Simulation summary

When tetragonal Ca6Tl5F2 in I4/mmm is calculated with DFT (PBE), the plasma frequency anisotropy (ω_p,max − ω_p,min) is 5.40 eV.

When tetragonal MnAgAs in P4/nmm is calculated with r2SCANh, the E_g (r2SCANh) is 0.93 eV and the difference between the direct and fundamental band gaps (r2SCANh) is 0.00 eV.

We ran DFT (r2SCAN) on triclinic LiNbSi2O7·3H2O in P1 and found that its ΔH_f is -2.04 eV per atom.

We ran r2SCAN+rVV10 on orthorhombic BaYCuS3 in Cmcm (temperature: 300) and found that its r2SCAN BTE mean free path Λ_50 at 50% thermal conductivity accumulation at 300 K is 18.1 nm.

When LiPbAlS4 in I-4 is calculated with DFT (r2SCAN), the crystal density is 3.62 g cm⁻³, the energy relative to competing phases is 178 meV atom⁻¹ and the cohesive energy E_c is 3.68 eV per atom.

When rhombohedral Li2BaMg2Si2 in R-3m is calculated with DFT (PBEsol), the electrical resistivity anisotropy ratio (max/min) is 1.07, the ρ_ph(300 K) along the most conductive axis is 63.83 μΩ·cm, the resistivity of a square wire of width 8 nm at 300 K is 162.9 μΩ·cm and the phonon-limited resistivity–density product at 300 K is 176.0 μΩ cm g/cm³.

When rhombohedral As2Te3 (temperature: 600) is calculated with scattering in proportion to the density of states in r2SCAN with spin-orbit coupling, the Seebeck coefficient S at 600 K and zero doping for a scattering rate proportional to the density of states is -31 μV/K.

When tetragonal PbLaO2Cl in I4mm is calculated with DFT (r2SCAN), the energy relative to competing phases is 29 meV atom⁻¹.

When Gd3TiBi5 in P63/mcm is calculated with a learned potential, quasi-harmonic to first order, on a structure that the potential relaxed and DFT didn't, the thermal expansion coefficient along the c axis at 300 K from a machine-learned potential is 17.2 10⁻⁶/K.

When cubic LiMgPtSi in F-43m (element: Pt) is calculated with PBEsol, harmonic, the Pt RMS thermal displacement per Cartesian direction at 298 K from PBEsol is 0.097 Å.

We ran PBEsol, from the Fermi surface on monoclinic La4Ac2B2N7 in C2/m and found that its mean plasma energy ħω_p is 1.43 eV.

When monoclinic NbOCl2 in C2 (gap: G0W0, wavelength: 589, thickness: 500) is calculated with r2SCAN+rVV10, the calculated Kane energy at the minimum direct band gap is 0.00 eV.

When tetragonal AgCd4P3 in P4/mmm is calculated with DFT (r2SCAN), the net magnetization is 0.00 μB/atom.

When orthorhombic Be2ThTe4 in Cccm (temperature: 300, grain: 50) is calculated with Boltzmann equation in PET-MAD, on a structure that the potential relaxed and DFT didn't, the ratio of coherences' conductivity κ_C to total lattice thermal conductivity at 300 K (Boltzmann equation, machine-learned force field) is 3 %, the four-phonon scattering fraction for heat-carrying phonons at 300 K (BTE, MLIP) is 5 %, the MLIP-BTE mean free path Λ_50 at 50% thermal conductivity accumulation at 300 K is 47.6 nm and the orientationally averaged lattice thermal conductivity κ_lat with grain-boundary scattering (d = 50 nm, T = 300 K, ML potential, BTE) is 1.9 W/mK.

We ran hybrid DFT (HSE06) on rhombohedral NaCa2IO6 in R-3 and found that its calculated bandgap energy is 4.91 eV.

When CaCd2As2 in P-3m1 is calculated with r2SCAN+rVV10, the hole effective mass in the heaviest direction is 0.60 mₑ, the separation ΔE between the top valence band and the next lower band at the hole band edge is 0.00 eV, the smallest splitting between the lowest and next conduction bands near the conduction band minimum is 0.31 eV, the minimum splitting between the top two valence bands near the VBM is 0.00 eV and the average effective mass of the heavier carrier is 0.38 mₑ.